* orthorhombic Sc3CoAg2(010) surface (Cmmm, no. 65), t_film = 13.7 Å: r2SCAN meta-GGA average nearest-neighbor distance ⟨d_NN⟩ 2.715 Å, geometric slab thickness excluding atomic radii 11.76 Å, shortest nearest-neighbor distance 2.503 Å
* monoclinic Bi2SbGaTe6 (Pm, no. 6), two-dimensional structure, 2-layer: r2SCAN+rVV10 average nearest-neighbor distance ⟨d_NN⟩ 2.927 Å, thickness d from the bottommost to the topmost atom 17.94 Å, average spacing between neighboring layers 10.39 Å
* orthorhombic ordered Sc0.8Ga0.2N(010) surface (Immm, no. 71), t_film = 8.9 Å: r2SCAN meta-GGA average nearest-neighbor distance ⟨d_NN⟩ 2.173 Å, geometric slab thickness excluding atomic radii 6.792 Å, shortest nearest-neighbor distance 2.130 Å
* trigonal CsTlZn2Sb2(11-20) surface (P-3m1, no. 164), t_film = 11.3 Å: HSE06 hybrid DFT average nearest-neighbor distance ⟨d_NN⟩ 2.901 Å, geometric slab thickness excluding atomic radii 10.37 Å, shortest nearest-neighbor distance 2.498 Å